Computed values

orthorhombic iron titanium silicide FeTi2Si2 in #71 by PBEsol+DMFT → largest lasting magnetic moment of any d shell in the paramagnetic regime 0.325 μB, largest instantaneous d-shell magnetic moment 1.747 μB, effective mass enhancement 1.314
tetragonal intermetallic HfRu2Cu in #123, at p = 4 GPa by PBEsol+DMFT → largest lasting magnetic moment of any d shell in the paramagnetic regime 0.220 μB, largest instantaneous d-shell magnetic moment 1.516 μB, effective mass enhancement 1.227